Calculated properties

Calculations on tetragonal Al1 B1 Cu2 S4 (I-4, no. 82) with r²SCAN+rVV10 yield a shear modulus of 50 GPa and a Young's modulus of 129 GPa.